{"compound": "gaseous RuH(PF3)3⁺", "system": "singlet, cation of: hydridotris(trifluorophosphine)ruthenium", "method": "ωB97X-D3(BJ)", "largest ∠P–Ru–P [degrees]": 168}